- potassium lithium sulfide (KLiS) (P6_3/mmc), (11-20) surface, 4.2 Å film: PBEsol ionization energy 3.58 eV
- magnesium gallium germanide (Mg2GaGe) (P2_1/m), (0 1 0) surface, 4.0 Å film: r2SCAN ionization energy 3.97 eV
- Cs2ZrCl4Br2 (C2/m), (100) surface, 12.8 Å film: TM ionization energy 6.17 eV
- Ga4SiO8 (C2/m), (0 0 1) surface, 7.5 Å film: HISS ionization energy 8.45 eV
- β-CuI (P-3m1), sheet, 1 layer: LDA ionization energy 5.01 eV; vs lab value: CuI (F-43m): ionisation energy 6 eV (photoemission threshold)
- Cd2MgSSe2 (Imm2), (0 1 0) surface, 12.6 Å film: HLE17 ionization energy 7.42 eV
- ordered Mg0.4Zn0.6Te (I-4m2), (1 0 0) surface, 4.4 Å film: PBEsol ionization energy 5.55 eV
- Sn3Se3S (P2_1/m), sheet, 2 layers: LDA ionization energy 5.03 eV